formula; space group; system; theory; result
In1 Ir4 Se8; I-4m2, #119; -; DFT (PBEsol); density of states within about 0.4 eV of the Fermi level 0.497 states/eV per atom
AgAu3In; C2/c; -; vdW-DF-cx; density of states within about 0.4 eV of the Fermi level 0.297 states/eV per atom
ZrV3Mo2N6; P3m1; -; r2SCAN meta-GGA; density of states within about 0.4 eV of the Fermi level 0.516 states/eV per atom
Ba2 Co2 La1 O8 Ta1; P4/mmm, #123; -; r²SCAN+rVV10; "density of states within about 0.4 eV of the Fermi level 0.127 states/eV per atom; spin polarisation near the Fermi level -37.52 %; largest spin moment on one atom 2.410 μB"
Nb3Ir; Pm-3n; Re substituting for Ir, 1 in 8; HSEsol; density of states within about 0.4 eV of the Fermi level 0.460 states/eV per atom
In2 La6 Pd1; P-62m, #189; -; r²SCAN+SOC; density of states within about 0.4 eV of the Fermi level 1.252 states/eV per atom
O5 Ru2; C2/c, #15; nitrogen-on-oxygen substitution (site 3 of 3), substituted fraction x = 1/20; mBEEF; density of states within about 0.4 eV of the Fermi level 0.597 states/eV per atom
SrCuBi; P4/nmm; Ba substituting for Sr, 25% Ba; HSE06 hybrid DFT; density of states within about 0.4 eV of the Fermi level 0.051 states/eV per atom